Computed values

| Formula | Case | Method | Average distance between the defect O and its 2 neighbouring Ge atoms in a supercell of 64 lattice sites sampled at a single k-point [Å] | net spin magnetic moment [μ_B] |
|---|---|---|---|---|
| Ge-I | point defect O<sub>i</sub>, at the measured lattice, charge 0, C1 but nearly C2 symmetry | r2SCAN meta-GGA | 1.775 | 0 |